{"formula": "Cd2HgS6Zn3", "sg": "P3m1", "xc": "Stillinger-Weber (force field)", "G_Hill [GPa]": 33.78, "E_VRH [GPa]": 88.99, "C11 [GPa]": 135.5, "C12 [GPa]": 57.25, "C13 [GPa]": 53.64, "C33 [GPa]": 130.6}
{"formula": "GeMg2O6Ti", "sg": "R3", "xc": "SevenNet-l3i5 (machine-learned potential)", "G_Hill [GPa]": 79.64, "E_VRH [GPa]": 205.8, "C11 [GPa]": 310.4, "C12 [GPa]": 140.0, "C13 [GPa]": 85.86, "C33 [GPa]": 258.1}
{"formula": "ordered Hf0.5Ti0.5C", "sg": "P4/mmm", "xc": "MACE-MPA-0 (machine-learned potential)", "G_Hill [GPa]": 191.0, "E_VRH [GPa]": 454.7, "C11 [GPa]": 498.3, "C12 [GPa]": 147.0, "C13 [GPa]": 94.39, "C33 [GPa]": 535.7}
{"formula": "Ba2O4Ti", "sg": "I4/mmm", "xc": "optB88-vdW", "G_Hill [GPa]": 57.69, "E_VRH [GPa]": 146.4, "C11 [GPa]": 201.2, "C12 [GPa]": 74.41, "C13 [GPa]": 61.77}
{"formula": "ordered Mg0.4Zn0.6O", "sg": "Cm", "xc": "rigid-ion Morse (force field)", "G_Hill [GPa]": 34.61, "E_VRH [GPa]": 95.87}
{"formula": "N5Nb3TaV", "sg": "Cm", "xc": "PET-OMat-S (machine-learned potential)", "G_Hill [GPa]": 214.8, "E_VRH [GPa]": 528.1, "Poisson's ratio (Voigt–Reuss–Hill average)": 0.229, "polycrystalline P-wave velocity [km/s]": 8.209, "polycrystalline transverse sound velocity [km/s]": 4.864, "θ_D from the mean sound velocity [K]": 729.7}
{"formula": "Hg3S2Se", "sg": "I-4m2", "xc": "Stillinger-Weber (force field)", "G_Hill [GPa]": 22.16, "E_VRH [GPa]": 59.43, "C11 [GPa]": 94.72, "C12 [GPa]": 40.96, "C13 [GPa]": 51.08, "C33 [GPa]": 84.11}
{"formula": "Hf3Zr2C5", "sg": "C2/m", "xc": "PET-OMat-S (machine-learned potential)", "G_Hill [GPa]": 162.3, "E_VRH [GPa]": 394.2, "Poisson's ratio (Voigt–Reuss–Hill average)": 0.214, "polycrystalline P-wave velocity [km/s]": 6.635, "polycrystalline transverse sound velocity [km/s]": 4.000, "θ_D from the mean sound velocity [K]": 563.9}
{"formula": "PdPtSi2", "sg": "Cc", "xc": "PET-MAD-S 1.6 (machine-learned potential)", "G_Hill [GPa]": 71.33, "E_VRH [GPa]": 186.6, "highest Γ-point phonon frequency of the simulation cell [cm⁻¹]": 390.2, "energy relative to the ordered P21/m structure [meV atom⁻¹]": -3.188, "Poisson's ratio (Voigt–Reuss–Hill average)": 0.308, "polycrystalline P-wave velocity [km/s]": 5.078}
{"formula": "F2SSn", "sg": "P4/mmm", "xc": "PET-OMAD-S (machine-learned potential)", "G_Hill [GPa]": 35.07, "E_VRH [GPa]": 88.39, "C11 [GPa]": 182.4, "C12 [GPa]": 1.91, "C13 [GPa]": 0.76, "C33 [GPa]": 180.9}
{"formula": "ordered Mg0.25Cd0.5Zn0.25O", "sg": "P3m1", "xc": "SevenNet-l3i5 (machine-learned potential)", "G_Hill [GPa]": 28.43, "E_VRH [GPa]": 78.23, "C11 [GPa]": 137.0, "C12 [GPa]": 81.37, "C13 [GPa]": 84.30, "C33 [GPa]": 179.3}
{"formula": "CdMg2O6Zn3", "sg": "Cm", "xc": "MACE-MPA-0+D3(BJ) (machine-learned potential)", "G_Hill [GPa]": 34.19, "E_VRH [GPa]": 93.80, "Poisson's ratio (Voigt–Reuss–Hill average)": 0.372, "polycrystalline P-wave velocity [km/s]": 5.821, "polycrystalline transverse sound velocity [km/s]": 2.631, "θ_D from the mean sound velocity [K]": 378.6}
{"formula": "ordered Ga0.5Al0.5N", "sg": "P3m1", "xc": "DFT-LDA", "G_Hill [GPa]": 118.2, "E_VRH [GPa]": 296.8, "C11 [GPa]": 375.6, "C12 [GPa]": 134.0, "C13 [GPa]": 98.83}
{"formula": "Al4Co2MoTi", "sg": "Pmm2", "xc": "MACE-MPA-0 (machine-learned potential)", "G_Hill [GPa]": 52.58, "E_VRH [GPa]": 141.1}
{"formula": "Heusler AlRu2Ta", "sg": "Fm-3m", "xc": "DFT (PBE)", "G_Hill [GPa]": 132.6, "E_VRH [GPa]": 336.2, "C11 [GPa]": 425.6, "C12 [GPa]": 148.5, "C44 [GPa]": 128.8, "Poisson's ratio (Voigt–Reuss–Hill average)": 0.267}
{"formula": "HgY", "sg": "Pm-3m", "case": "on the lattice of YZn", "xc": "CHGNet 0.3.0 (machine-learned potential)", "G_Hill [GPa]": 13.62, "E_VRH [GPa]": 39.48, "C11 [GPa]": 141.7, "C12 [GPa]": 125.6, "C44 [GPa]": 19.40, "Poisson's ratio (Voigt–Reuss–Hill average)": 0.450}
{"formula": "ordered SbTe0.5Se0.5", "sg": "P3m1", "xc": "PBE+D3(BJ)", "G_Hill [GPa]": 28.07, "E_VRH [GPa]": 69.47, "C11 [GPa]": 91.93, "C12 [GPa]": 23.18, "C13 [GPa]": 30.51, "C33 [GPa]": 54.06}
{"formula": "BiLiO3", "sg": "R-3c", "xc": "SevenNet-l3i5 (machine-learned potential)", "G_Hill [GPa]": 54.08, "E_VRH [GPa]": 136.6, "C11 [GPa]": 175.0, "C12 [GPa]": 64.85, "C13 [GPa]": 64.13, "C33 [GPa]": 133.8}
{"formula": "C3PbSi3Sn", "sg": "P3m1", "xc": "SevenNet-l3i5 (machine-learned potential)", "remark": "doubtful: it relaxed to a cell whose proportions differ from the given one's by over 8%", "G_Hill [GPa]": 41.04, "E_VRH [GPa]": 108.2, "C11 [GPa]": 188.5, "C12 [GPa]": 65.80, "C13 [GPa]": 56.95, "C33 [GPa]": 163.2}
{"formula": "ordered Na0.5Li0.5Mn2S4", "sg": "F-43m", "xc": "MACE-MPA-0 (machine-learned potential)", "G_Hill [GPa]": 14.69, "E_VRH [GPa]": 40.51, "C11 [GPa]": 68.33, "C12 [GPa]": 49.31, "C44 [GPa]": 19.67}
{"formula": "In2Ir3LiMg2", "sg": "P-4m2", "xc": "MACE-MPA-0 (machine-learned potential)", "G_Hill [GPa]": 48.36, "E_VRH [GPa]": 128.4, "C11 [GPa]": 222.8, "C12 [GPa]": 45.71, "C13 [GPa]": 104.4, "C33 [GPa]": 164.6}
{"formula": "InGa2Sb3", "sg": "P3m1", "xc": "DFT (PBEsol)", "remark": "doubtful", "G_Hill [GPa]": 23.00, "E_VRH [GPa]": 59.48, "C11 [GPa]": 78.36, "C12 [GPa]": 36.30, "C13 [GPa]": 27.03, "C33 [GPa]": 93.84}
{"formula": "S2TeZn3", "sg": "P3m1", "xc": "Stillinger-Weber (force field)", "G_Hill [GPa]": 36.92, "E_VRH [GPa]": 99.20, "C11 [GPa]": 190.4, "C12 [GPa]": 94.88, "C13 [GPa]": 68.99, "C33 [GPa]": 131.2}
{"formula": "Si", "xc": "r2SCAN meta-GGA", "G_Hill [GPa]": 68.77, "E_VRH [GPa]": 166.9, "ΔE relative to Cmcm [meV atom⁻¹]": -110.7, "Poisson's ratio (Voigt–Reuss–Hill average)": 0.213, "calculated Vickers hardness (empirical relation) [GPa]": 10.38, "observed": "shear modulus 65 GPa (single crystal, approximate), Young's modulus 162 GPa, Poisson's ratio 0.22 (polycrystal, polysilicon), Knoop hardness 1150 kgf/mm² (diamond, 300 K)"}